First-principles data

[SevenNet-l3i5 (machine-learned potential)] SrRh2Zn (R-3m): elastic tensor component C44 = 3.73 GPa, Poisson's ratio (Voigt–Reuss–Hill average) = 0.368